{"formula": "MoHfO5", "sg": "C2/c", "xc": "WC", "remark": "doubtful: it includes the strain energy of another functional's geometry", "heat of formation [eV atom⁻¹]": -2.60}